{"formula": "β-gallium sesquioxide", "sg": "#12", "case": "phosphorus incorporated on the oxygen sublattice (PO), at the 4i position with 3 Ga nearest neighbours, average bond length 1.87 Å, with elemental reservoirs", "xc": "HSE", "remark": "not checked against measurements", "defect formation energy at mid-gap [eV]": 3.92, "favoured charge state with the Fermi energy at the middle of the band gap [e]": 5, "formation energy in the +5 charge state with the Fermi level at the valence band maximum [eV]": -6.59}
{"formula": "HfZrO4", "sg": "P-1", "case": "Zn on Hf's site, an ordered alloy, with the pure elements as reservoirs", "xc": "r2SCAN with HSE06 band edges", "remark": "not checked against measurements", "defect formation energy at mid-gap [eV]": 7.76, "favoured charge state with the Fermi energy at the middle of the band gap [e]": -2}
{"formula": "Al2AsSb", "sg": "#115", "case": "gold in an interstitial position (Au(i)), ordered structure, atoms exchanged with the bulk elements", "xc": "r2SCAN+rVV10 with HSE06 band edges", "remark": "a lower state may be missing; not checked against measurements", "defect formation energy at mid-gap [eV]": 1.54, "favoured charge state with the Fermi energy at the middle of the band gap [e]": 1}
{"formula": "MgSe2Zn", "sg": "#115", "case": "nickel in an interstitial position (Ni(i)), ordered structure, atoms exchanged with the bulk elements", "xc": "r2SCAN+rVV10 with HSE06 band edges", "remark": "a lower state may be missing; not checked against measurements", "defect formation energy at mid-gap [eV]": 1.69, "favoured charge state with the Fermi energy at the middle of the band gap [e]": 1}
{"formula": "rhombohedral diantimony tritelluride", "case": "argon in an interstitial position (Ar(i)), using elemental reference phases for the atomic chemical potentials", "xc": "r2SCAN+rVV10 with HSE06 band edges", "remark": "an unsure finite-size correction; a lower state may be missing; not converged with the cell's size; not checked against measurements", "defect formation energy at mid-gap [eV]": 2.05, "favoured charge state with the Fermi energy at the middle of the band gap [e]": 0.00}
{"formula": "lead(II) zirconate", "sg": "#55", "case": "arsenic in an interstitial position (As(i)), using elemental reference phases for the atomic chemical potentials", "xc": "rev-vdW-DF2 with HSE06 band edges", "remark": "a lower state may be missing; not checked against measurements", "defect formation energy at mid-gap [eV]": 3.08, "favoured charge state with the Fermi energy at the middle of the band gap [e]": 3}
{"formula": "2H-molybdenum(IV) selenide", "sg": "#194", "case": "silver in an interstitial position (Ag(i)), using elemental reference phases for the atomic chemical potentials", "xc": "HSE", "remark": "a lower state may be missing; not checked against measurements", "defect formation energy at mid-gap [eV]": 1.89, "favoured charge state with the Fermi energy at the middle of the band gap [e]": 1, "formation energy in the +1 charge state with the Fermi level at the valence band maximum [eV]": 1.19, "formation energy in the 0 charge state with the Fermi level at the valence band maximum [eV]": 2.41}
{"formula": "indium monoantimonide", "case": "beryllium incorporated on the indium sublattice (BeIn), using elemental reference phases for the atomic chemical potentials", "xc": "r2SCAN+rVV10 with HSE06 band edges", "remark": "an unsure finite-size correction; not checked against measurements", "defect formation energy at mid-gap [eV]": 0.95, "favoured charge state with the Fermi energy at the middle of the band gap [e]": -1}